First-principles data

| compound | symmetry | method | result |
|---|---|---|---|
| tetragonal La2PtGa7 | P4mm | r²SCAN | resistivity × MFP, worst axis 63.1 ×10⁻¹⁶ Ω m² |
| orthorhombic YMg4Zn2 | Cmmm | r²SCAN | resistivity × MFP, worst axis 16.2 ×10⁻¹⁶ Ω m² |
| Ba2Ag2Au3 | Cmcm | r²SCAN | resistivity × MFP, worst axis 45.1 ×10⁻¹⁶ Ω m² |
| monoclinic Ag4Al7 | Cm | r²SCAN | resistivity × MFP, worst axis 12.1 ×10⁻¹⁶ Ω m² |
| trigonal Zr8In2C3N3 | P-3m1 | r²SCAN | resistivity × MFP, worst axis 67.0 ×10⁻¹⁶ Ω m² |
| EuCo3O6 | C2/m | r2SCAN+U | resistivity × MFP, worst axis 526 ×10⁻¹⁶ Ω m²; degree of spin polarization of the current 99 % |
| monoclinic Ba3In7Ga4 | C2/m | r²SCAN | resistivity × MFP, worst axis 30.3 ×10⁻¹⁶ Ω m² |
| hexagonal Y3Mg3Au2Ga | P-62m | r²SCAN | resistivity × MFP, worst axis 28.4 ×10⁻¹⁶ Ω m² |
| orthorhombic CaY2 | Cmcm | r²SCAN | resistivity × MFP, worst axis 76.6 ×10⁻¹⁶ Ω m²; degree of spin polarization of the current -18 % |
| tetragonal GeV4Se8 | I-4m2 | r²SCAN | resistivity × MFP, worst axis 156 ×10⁻¹⁶ Ω m²; degree of spin polarization of the current -77 % |
| orthorhombic Sc5Mg4Co2 | Pbam | r²SCAN | resistivity × MFP, worst axis 78.3 ×10⁻¹⁶ Ω m² |
| triclinic Mg2In3Bi | P-1 | r²SCAN | resistivity × MFP, worst axis 27.9 ×10⁻¹⁶ Ω m² |
| monoclinic Pd5Pt5Cu2 | C2/m | r²SCAN | resistivity × MFP, worst axis 11.3 ×10⁻¹⁶ Ω m² |
| Sr3Pt2Sb3 | Cmcm | r2SCAN+rVV10 | resistivity × MFP, worst axis 55.3 ×10⁻¹⁶ Ω m² |
| trigonal Ti4CBi2N | P-3m1 | r²SCAN | resistivity × MFP, worst axis 26.3 ×10⁻¹⁶ Ω m² |
| tetragonal Sc3Cu2Cd | P4/mmm | r²SCAN | resistivity × MFP, worst axis 11.4 ×10⁻¹⁶ Ω m² |